Q: What does RPA@r2SCAN give for Li4SO3H4 (space group #6) (remark: doubtful: the cell and its end members may not have kept one structure)?
A: The LiOH–LiSH mixing energy (Ama2 endmembers as reference) is 38.27 meV atom⁻¹.

Task: estimate the AM05 result for Li4S3OH4 (space group #6) (remark: doubtful: the cell and its end members may not have kept one structure).
Answer: LiOH–LiSH mixing energy (Ama2 endmembers as reference) 20.61 meV atom⁻¹

Q: What does hybrid DFT (HSE06) give for Li2SOH2 (space group #31)?
A: The LiOH–LiSH mixing energy (Ama2 endmembers as reference) is 31.41 meV atom⁻¹.